We ran RPBE//rev-vdW-DF2 on the decomposition of adsorbed Al(Me-amd)Cl2 into adsorbed Al(Me-amd)Cl and one chlorine adatom on the Al/Sc-terminated (111) surface of Al3Sc (Me-amd: N,N'-dimethylacetamidinate) (remark: a pose with a barely broken bond is lower; an earlier saddle may be higher; the top lies below the separated reactants or products) and found that its activation energy from the adsorbed reactant is -0.06 eV.
When substitutional Sn on the Ga site at the (111) intrinsic stacking fault in cubic GaN (space group F-43m, no. 216) (charge +1) is calculated with PBEsol on r²SCAN geometries (remark: not checked against measurements), the dopant segregation energy at the site closest to the fault plane, taken from the side of the polar fault with the lower dopant energy, negative values meaning segregation is favored is 0.069 eV and the dopant segregation energy at the most favorable site near the fault, taken from the side of the polar fault with the lower dopant energy, negative values meaning segregation is favored is -0.004 eV.
When a freestanding NW (wire axis ∥ [111], D = 0.59 nm) of cubic PtAl (space group P213, no. 198) (16 atoms per repeat, as Al8Pt8, 300 K, current along the wire) is calculated with PBEsol + non-self-consistent spin-orbit coupling on rescaled r²SCAN geometries (remark: not checked against measurements; partly reconstructed from the ideal cut), the G_ball is 1.17 G₀, the Sharvin conductance per unit cross section G_Sh/A is 0.331 ×10¹⁵ S/m², the Sharvin conductance per unit area relative to the bulk value is 1.63 and the conductivity relative to bulk at the same constant relaxation time is 0.803.
We ran rev-vdW-DF2 on r²SCAN+rVV10 geometries on the reaction Si-O + HCl → Si-Cl + H-O of one molecule with one Si-O bond in OSG network (SiCOH) of composition Si30C10O55H30 with a third as many CH3 groups as silicon atoms (at one 1.63 Å bond picked as typical, with the attacked Si bonded to 3 O and 1 C, and the leaving O to 2 Si at an angle of 144° to the bond) (remark: not checked against measurements; the glass is a bond-switching model) and found that its E(pre-reaction complex) − E(empty glass) − E(free molecule) is 0.30 eV.
We ran optB88-vdW//rev-vdW-DF2 on Mo(C6H6)(CO) adsorbed on Mo(110) precovered with 8.0 O per nm² (1.12 nm² cell) (remark: the same calculation in rev-vdW-DF2 missed its lab check on clean surfaces; the layer rearranges into a higher form than its reference, and a lower one may exist) and found that its formation energy w.r.t. Mo(s) + CH4(g) + H2O(g) + H2(g) is 6.47 eV.
When a free-standing (100) slab of antipolar orthorhombic (Pbca) HfO2 with 4 cation layers (indexed on a 10.0 × 5.2 × 5.0 Å cell, bare) is calculated with r²SCAN+rVV10 (remark: not checked against measurements; it may have no barrier to the lower form; only metastable), the diagonal component of the surface stress tensor along the 5.04 Å cell edge (tension positive) is -2.35 N/m, the surface stress σ_s perpendicular to the 5.04 Å cell vector (negative if compressive) is 0.78 N/m and the magnitude of the surface stress f_xy (x along the 5.04 Å cell edge) is 0.00 N/m.
When interstitial Sc in diamond cubic Si (space group Fd-3m) (charge +2, spin 1/2, about C3v symmetry, nucleus: Sc with 10 Si at 2.49 to 2.83 Å, part of the defect and with the most spin) is calculated with hybrid DFT (HSE06) (remark: transition-metal guests' couplings missed their lab check; the orbital term is left out, and may be large), the isotropic component of the ⁴⁵Sc hyperfine interaction is -21.9 MHz and the b(⁴⁵Sc) (where A_∥ = a + 2b) is 13.4 MHz.
When a substitutional nitrogen impurity (N_O) in an amorphous oxide of Ga and Zn in the atomic ratio 2:1 (at an O site originally bonded to Ga at 1.85 Å, Ga at 1.90 Å, Ga at 1.90 Å) is calculated with HISS (remark: a learned potential made the glass; not checked against measurements, and a related check on crystals missed; a single hole may be bound too weakly; one site in one model), the (1+/0) CTL below the CBM is 1.83 eV, the (0/1-) CTL below the CBM is 2.20 eV, the (1+/0) CTL above the VBM is 2.41 eV and the (0/1-) CTL above the VBM is 2.04 eV.
When tetragonal P42/nmc ZrO2 with Sc and Mo substituting 6.25% and 3.12% of the cations, respectively (stress-free, one quasi-random Zr29Sc2MoO64 cell) is calculated with DFT (r2SCAN) (remark: not checked against measurements), the average high-frequency dielectric constant ε_∞ is 5.11.
We ran DFT (r2SCAN) on Cr on Au's site at the coherent twin boundary on (111) in Au (space group Fm-3m) and found that its magnetic moment of Cr at the site nearest the fault plane is 3.85 μ_B and its m_Cr away from the fault (bulk-like site) is 3.83 μ_B.
When the Cl_O defect in a-In-Ga-Zn-O with a cation ratio of In:Ga:Zn = 1:1:2 (at an O site originally bonded to Ga at 1.90 Å, Zn at 2.08 Å, In at 2.09 Å, Zn at 2.25 Å) is calculated with HISS (remark: a learned potential made the glass; not checked against measurements; one site in one model; includes a lasting rearrangement of the glass), the (1+/1-) CTL below the CBM is -0.33 eV.
We ran r²SCAN+rVV10 on MeOH adsorbed on α-cristobalite SiO2(101) with 4.9 F per nm² (coverage 0.61 per nm², intact) and found that its adsorption-induced deformation energy of the surface is 0.07 eV, its adsorbate deformation energy is 0.00 eV, its adsorbate-surface interaction energy E_int at the adsorbed geometry is -0.51 eV, its dispersion component of the adsorption energy from the nonlocal correlation functional is -0.15 eV, its ΔZPVE upon adsorption is 0.04 eV and its ω_max of the adsorbate (harmonic) is 3802 cm⁻¹.
When SiH4/Mo3Si(110) (Si-terminated) is calculated with rev-vdW-DF2 (remark: this method missed its lab check on binding energies), the Gibbs adsorption energy within the harmonic approximation at 200 °C and 10 Pa is -0.20 eV, the Gibbs adsorption energy within the harmonic approximation at 300 °C and 10 Pa is 0.05 eV and the Gibbs adsorption energy within the harmonic approximation at 400 °C and 10 Pa is 0.29 eV.
When V_O in A-La2O3 (charge -1, spin 1/2, on the O site with 6 La at a mean 2.73 Å, about C3v symmetry, nucleus: O with 4 La at 2.31 to 2.42 Å, 2.42 Å from the atom with the most spin, mean of 3 alike) is calculated with r²SCAN on HSE06 geometries (remark: this charge is never the stable one; the defect's images may have set the spin's place), the oxygen-17 quadrupole coupling constant (QCC) is 0.99 MHz and the Voronoi spin population of the atom is 0.065 electrons.
When a free-standing 1.21 nm thick (100) film of NbAs (space group I41md) (7 atomic layers) is calculated with RPBE on rescaled r²SCAN geometries (remark: functionals differ widely on its moments), the Fermi-level DOS per atom is 0.503 states/(eV atom).
We ran r²SCAN+rVV10 on OH-bearing a-Ta2O5 + 1.6 HF(ads)/nm² in a rearranged geometry (1.27 nm² cell) (remark: from a provisional projection; one patch of a glass that a learned potential made) and found that its pre-modification mean ICOHP of the back bonds to Ta that survive, at surface O that becomes bonded to 1 added H is -6.59 eV and its mean ICOHP per intact O–Ta back bond in the modified surface, surface O carrying 1 added H is -4.23 eV.
We ran LAK on r²SCAN geometries on an In atom (bonded to 6 O; 3.00 Å from the defect) at an O vacancy holding one H (charge -1; as H on metal; the missing O was bonded to 3 In; nearest metals In at 1.5 Å, In at 2.1 Å, In at 2.4 Å, Zn at 2.4 Å and In at 3.6 Å) in amorphous In-Zn oxide (In:Zn = 2:1) (remark: such values missed their lab check, which had only other elements; a learned potential made the glass; it may ionize in a larger cell; metals trap two of the electrons, and in HSE06 such forms are almost never as stable as charge +1; includes a lasting rearrangement of the glass) and found that its ¹¹⁵In NQCC (C_Q) is -205 MHz.
We ran r²SCAN + SOC on L12 NbRh3 (remark: not checked against measurements) and found that its ballistic-limit conductance per cross-sectional area, current crossing the (001) plane is 0.804 ×10¹⁵ S/m², its ballistic-limit conductance per cross-sectional area, current crossing the (110) plane is 0.772 ×10¹⁵ S/m², its ballistic-limit conductance per cross-sectional area, current crossing the (111) plane is 0.782 ×10¹⁵ S/m² and its ballistic conductance per area, mean over all planes is 0.787 ×10¹⁵ S/m².
We ran optB88-vdW//r²SCAN+rVV10 on the reaction N-H* + HfCp2Cl2 → N-Hf(C5H5)Cl2* + CpH (HfCp2Cl2 = dichlorobis(cyclopentadienyl)hafnium) on a-Si3N4 slab terminated by NH2 (4.3 nm⁻²) and NH (4.3 nm⁻²) (1.16 nm² cell) (remark: r2SCAN+rVV10 missed its lab check on barriers; a higher saddle may lie on the way; its edge-sharing tetrahedra may be unusually reactive; one patch of a glass that a learned potential made; the adsorbed and transition states count from slightly different forms of the surface; the slab has a lower form) and found that its activation barrier relative to the adsorbed state is 1.63 eV.
We ran r²SCAN+rVV10 on the reaction Hf(OtBu)4 → C16H35HfO4* + H* (by C-H scission; Hf(OtBu)4 = tetrakis(tert-butoxo)hafnium) on bare Cu(111) (1.48 nm² cell) (remark: not checked against measurements) and found that its energy of the adsorbed products relative to the separated reactants, with surface annealing is -1.03 eV.
When H_i-O_i in monoclinic Ga2O3 (charge -1, atom: Ga with 5 O at 1.88 to 1.94 Å, 1.9 Å from the defect) is calculated with r²SCAN ΔSCF (remark: such values missed their lab check, which had only other elements), the ΔE_B(Ga 2p) relative to the same site in the perfect lattice is -0.82 eV, the Ga 2p XPS chemical shift vs. the mean of all gallium sites in the defect-free crystal is -0.78 eV, the initial-state contribution to the Ga 2p core-level shift relative to the same site in the perfect crystal is -0.86 eV and the screening contribution to the Ga 2p binding-energy shift with respect to the corresponding site in the pristine crystal is 0.04 eV.
We ran hybrid DFT (HSE06) on (Ba, Nb) co-doped monoclinic ZrO2 (P21/c) with 3.12% Ba and 6.25% Nb on the cation sites (stress-free, one quasi-random Zr29Nb2BaO64 cell) (remark: not checked against measurements) and found that its average high-frequency dielectric constant ε_∞ is 4.59.
When an isolated pair of neutral Al and Sc atoms (lowest electronic state found, classical scattering by the repulsive part of the potential, by centre-of-mass energy) is calculated with scalar-relativistic r²SCAN (remark: not checked against measurements), the transport cross-section σ_tr at E = 100 eV is 3.24 Å², the transport cross-section σ_tr at E = 300 eV is 1.75 Å², the transport cross-section σ_tr at E = 1000 eV is 0.760 Å² and the transport cross-section σ_tr at E = 3000 eV is 0.333 Å².
When the aqueous cleavage of the Si-Si bond of SiH2(OH)-SiH3 (a cluster model of silicon) by water (3 further explicit waters, in pure water, an alternative to the lowest path found, associative path) is calculated with DLPNO-CCSD(T)/CBS//B3LYP-D4 plus ωB97M-V/SMD solvation (remark: this method missed its lab check), the Δ‡G at 25 °C (greatest increase from the reactants or any preceding local minimum) is 121.1 kJ mol⁻¹.